PBEsol gives Fe2Ni (P-3m1, No. 164) a total magnetic moment per atom of 1.9 Bohr magnetons per atom. PBEsol predicts that the (001) surface of anti-rutile NTi2 (film thickness 4.5 Å) has an electronic density of states near the Fermi level (within about 0.2 eV) of 1.064 states/eV per atom. PBEsol gives the (001) surface of Mg2O3Zn (I4/mmm, No. 139) (film thickness 19.0 Å) an EA of 2.3 eV. PBEsol predicts that the (010) surface of HfZrO4 (Pc) (15.2 Å film) has a calculated lowest direct bandgap of 3.410 eV. PBE+D3(BJ) predicts that a 2D sheet of BiInSb2Te6 (Cm, No. 8) (1 ML) (remark: doubtful) has an EA of 4.9 eV. PBEsol predicts that AgBiIP (R3m, No. 160) has a bulk modulus B of 54 GPa. PBE+D3(BJ) predicts that a 2D sheet of S4SnZr (P2/m, No. 10) (3-layer slab) has a cleaving energy of 0.4 J/m^2. PBEsol predicts that the point defect O_N (next to 1 Ga and 3 In) in ordered In0.5Ga0.5N (P3m1, No. 156) (at a (0001) biaxial strain of +1% (ordered structure's axes), site fraction 1/18) has a substitutional energy of -2.1 eV.